Simulation summary

According to r2SCAN on r2SCAN+rVV10 geometries, a C atom (in C2H6N; bonded to 3 H and N; one of 2 alike) of the adsorbed product of the step SiMe3(NMe2) → SiMe3* + NMe2* on clean Ru(0001) (adsorption density 0.99 nm⁻²) (remark: the product may have lower forms) has a C Bader charge (ground state) of 0.32 e, a Bader charge of C with the core hole (hole charge included) of -0.77 e, an extra electrons in the adsorbate's Bader volumes with the core hole relative to the ground state (overestimate of charge transfer) of 0.59 and a highest minus lowest initial-state C 1s core-level shift (CLS) among like atoms of 0.12 eV. According to r2SCAN on r2SCAN+rVV10 geometries, a C atom (in a molecule with no bond to the surface; bonded to 3 H and C) of intact adsorbed EtCOOH on α-cristobalite SiO2(101) surface with 4.9 single silanol groups per nm² (adsorption density 0.61 nm⁻²) has a C Bader charge (ground state) of 0.01 e, a Bader charge of C with the core hole (hole charge included) of -1.14 e and an extra electrons in the adsorbate's Bader volumes with the core hole relative to the ground state (overestimate of charge transfer) of 0.05.